formula & symmetry & case & theory & remark & calculated VBM–CBM gap [eV] & experiment \\
\hline
ordered Ti1.5Zr0.5BiP & P-6m2, No. 187 & - & r²SCAN & - & 0.00 & - \\
B2 yttrium arsenide & - & - & HSE & - & 0.00 & - \\
VCo5Al2 & R-3m, No. 166 & - & r²SCAN+rVV10 & doubtful & 0.00 & - \\
ordered In0.625Ga0.375Se & P3m1, No. 156 & +2% uniaxial strain along [11-20] & PBEsol+D3(BJ) & - & 0.26 & - \\
Co3Si & Pm-3m, No. 221 & spins ferromagnetic & GGA-PBEsol & - & 0.00 & Co3Si (phase not stated): band gap 0 eV (metallic, no gap) \\
stibnite antimony sulfide & Pnma, No. 62 & +2.25% shear strain between [001] and [010] & r²SCAN+D3(BJ) & - & 1.47 & unstrained Sb2S3 (Pnma): band gap 1.68 eV \\
LaAu4Ga3 & P4/mmm, No. 123 & - & HISS & - & 0.00 & - \\
C2N2O6S2 & C2/c & at 3 GPa & HSE06+D3(BJ) & - & 5.31 & - \\
La2YBiO4Te2 & Amm2 & - & HSE & - & 1.71 & - \\
C10H14O4Pt & P-1, No. 2 & at 2 GPa & r²SCAN+D3(BJ) & - & 2.47 & - \\
ordered Ge0.5Sn0.5Se0.75Te0.25 & Amm2, No. 38 & - & HISS+SOC & - & 0.55 & - \\
V6Zn2N & P4/mmm, No. 123 & on the lattice of Ni6Zn2N & rSCAN & - & 0.00 & - \\